Simulation summary

* C (Fd-3m), Te on C's site, charge +2, no free-carrier scattering, 1e20 defects/cm³: r2SCAN + T-matrix and Boltzmann transport (remark: this method missed its lab check on dopants that give free carriers) ⟨τph-def⁻¹⟩ at 4 THz (IFC perturbation only) 0.19 ns⁻¹, ⟨τph-def⁻¹⟩ at 6 THz (IFC perturbation only) 1.0 ns⁻¹, ⟨τph-def⁻¹⟩ at 8 THz (IFC perturbation only) 3.7 ns⁻¹, ⟨τph-def⁻¹⟩ at 12 THz (IFC perturbation only) 29 ns⁻¹, ⟨τph-def⁻¹⟩ at 16 THz (IFC perturbation only) 160 ns⁻¹, ⟨τph-def⁻¹⟩ at 24 THz (IFC perturbation only) 96 ns⁻¹
* TS for the homogeneous vapor-phase exchange of ligands that converts Ni(CH2CHCH2)2 and Zn(C2H5)2 into Ni(CH2CHCH2)(C2H5) and Zn(CH2CHCH2)(C2H5), singlet PES: ωB97X-D3(BJ) magnitude of the imaginary vibrational frequency 86 cm-1, additional inter-reactant Ni–Zn bond distance 2.34 angstrom, order of the additional nickel-zinc bond between the two reacting species from Mayer analysis 0.21, additional inter-reactant C–Zn bond distance 2.86 angstrom, order of the additional carbon-zinc bond between the two reacting species from Mayer analysis 0.12, q_Hirshfeld (first reactant fragment) 0.01 e
* α-quartz SiO2 (P3221), N on O's site next to interstitial F, charge -1, C1 symmetry, local vibrational mode: the only one, an asymmetric Si-N-Si stretch, in a phonon gap: DFT-r2SCAN proportion of the vibrational mode's kinetic energy localised on the nitrogen of the defect 0.55, kinetic energy distribution (KED) fraction for one silicon atom 1.69 Å from the defect's nitrogen 0.14, fraction of the mode's kinetic energy on a nearby O atom 0.08, kinetic energy distribution (KED) fraction for one silicon atom 1.73 Å from the defect's fluorine 0.06, tilt of the defect N atom's oscillation direction away from the c-axis 62 °
* interstitial O2 in a-InGaZnO with In:Ga:Zn = 1:1:2, adjacent to a void, where the charge 0 state is a triplet O2 molecule with no metal bound to either O: HSE06 (relaxed in HSE06) (remark: a learned potential made the glass; not checked against measurements, and a related check on crystals missed; one site in one model) effective correlation energy U 0.00 eV
* RuSi (Pm-3m, #221), F bound to the Si vacancy: PBEsol on rescaled r2SCAN geometries (remark: not checked against measurements) log10 of the vacancy-to-host-atom ratio at which half of the fluorine is trapped at 100 °C -42.6, log10 of the vacancy-to-host-atom ratio at which half of the fluorine is trapped at 400 °C -23.8, log10 of the vacancy-to-host-atom ratio at which half of the fluorine is trapped at 800 °C -15.0
* adsorbed MoO2Cl on Si-terminated tetragonal MoSi2(112): detailed balance with unit sticking on optB88-vdW//rev-vdW-DF2 (remark: the same calculation in rev-vdW-DF2 missed its lab check on binding energies; the surface itself rearranges) common logarithm of the desorption rate coefficient k_des in s⁻¹ at 200 °C -30.9, common logarithm of the desorption rate coefficient k_des in s⁻¹ at 300 °C -22.3, common logarithm of the desorption rate coefficient k_des in s⁻¹ at 400 °C -16.3
* amorphous Si3N4 surface with 4.3 NH2 nm⁻² and 4.3 NH nm⁻², RuO4 adsorbed on a full inhibitor layer of benzotriazole (bound by benzotriazole + NH2* → C6H4N3* + NH3; 3.4 per nm²), less one molecule per cell,, supercell area of 1.16 nm²: optB88-vdW//r2SCAN+rVV10 (remark: not checked against measurements; one patch of a glass that a learned potential made; the slab has a lower form) molecular adsorption energy (negative if bound) -0.81 eV
* In-Ga-O in the amorphous phase (In:Ga at. ratio 3:1), O atom (bonded to 3 In; 2.67 Å from the defect) at an O vacancy holding one H (charge +1; as H on metal; the missing O was bonded to 3 In and 1 Ga; nearest metals Ga at 1.8 Å, In at 2.3 Å, In at 2.4 Å, In at 2.8 Å and In at 3.7 Å): LAK on r2SCAN geometries (remark: such values missed their lab check; a learned potential made the glass) ¹⁷O C_Q 5.10 MHz
* isolated neutral Be–Re atom pair, lowest electronic state found, classical scattering, repulsive part of the potential, Re projectile on a stationary Be target, lab-frame energy: scalar-relativistic r2SCAN (remark: not checked against measurements) Sn at 2166 eV 450 eV Å², Sn at 6499 eV 763 eV Å², Sn at 21662 eV 1190 eV Å², Sn at 64985 eV 1580 eV Å²
* the aqueous conversion of [Sr(H2PO4)(H2O)7]⁺ (square antiprismatic, singlet, ligand bound by 1 phosphoryl O, protonated at phosphoryl O ×2) to [Sr(H2PO4)(H2O)6]⁺ (capped trigonal prismatic, singlet, ligand bound by 1 phosphoryl O, protonated at phosphoryl O ×2), balanced by liquid water; ligand, in any protonation state: phosphate: PBE0-D3(BJ)/SMD//B3LYP-D4 with no outer waters (remark: not checked against measurements) standard Gibbs energy difference (products − reactants) at 25 °C 1.5 kJ mol⁻¹
* Si(100)-(2×1), with one H on each dimer atom, after adsorbing 5.1 HF per nm², removal of one surface atom as SiF4(g), 1.18 nm² cell: r2SCAN+rVV10 (remark: not checked against measurements; a rebuilt layer, which a real surface needn't reach; an upper bound) E_rem, lowest value among the sites found, any ligands sourced from the surface 1.08 eV
* Ga-Zn-O in the amorphous phase (Ga:Zn at. ratio 5:1), O atom (bonded to 2 Ga; 3.90 Å from the defect) at an O vacancy holding two H (charge 0; as two H on metals; the missing O was bonded to 2 Ga and 2 Zn; nearest metals Zn at 1.8 Å, Ga at 2.0 Å, Ga at 2.1 Å, Zn at 2.3 Å and Ga at 3.3 Å): LAK on r2SCAN geometries (remark: such values missed their lab check; a learned potential made the glass) ¹⁷O C_Q 5.43 MHz